Simulation summary

ScTi4Mg5 [P4/mmm]; MS0; density of states within about 0.2 eV of the Fermi level 0.742 states/eV per atom; spin polarisation near the Fermi level 1.80 %; largest spin moment on one atom 0.994 μB